1. C14 Laves phase BaMg2: PET-OMAD-S (machine-learned potential) K0 21 GPa